Ir(111) surface with a 1/4 ML (2×2) oxygen overlayer in fcc hollow sites, surface Ir atom (bonded to 9 Ir, and to C and Co of the adsorbate; 1.1 Å below the adsorbate-free surface's top heavy atom) beside reacted Co(CO)3(NO) (split into C2CoNO3 (on Ir) and CO (on Ir and O)), coverage 0.98 per nm²
functional: PBEsol ΔSCF on r2SCAN+rVV10 geometries
remark: its lab check passed, but had no case like this; other products may be lower
E_B(Ir 4f7/2) (E_F = 0, calibrated to one experimental line): 60.64 eV
ΔE_B(Ir 4f7/2) relative to the substrate line: -0.17 eV